First-principles data

[r2SCAN+rVV10//rev-vdW-DF2] the reaction Ir(acac)(CO)2* → Ir(CO)2* + acac* on Ir(111) precovered with 5.6 NH per nm², 1.61 nm² cell, acac: acetylacetonate (remark: the same calculation in rev-vdW-DF2 missed its lab check on clean surfaces' barriers; the layer has a lower arrangement that the search missed; the barrier may be far too high, as the path may not begin at the reactant's lowest pose; the layer rearranges into a higher form than its reference, and a lower one may exist; the search may have missed a lower arrangement of the layer; DFT didn't follow the whole path): activation energy from the adsorbed reactant = 1.84 eV, ETS − E(gas-phase reactant) = -1.13 eV, ΔEa,app (covered − clean), with gas-phase reference states = 1.27 eV
[rev-vdW-DF2] the reaction NH3* → NH2* + H* on Rh(211) precovered with 1.7 (MeCp) per nm², 1.78 nm² cell (remark: this method missed its lab check on clean surfaces' barriers; the layer has a lower arrangement that the search missed): activation energy from the adsorbed reactant = 0.95 eV, reverse activation barrier from the separately adsorbed products = 1.51 eV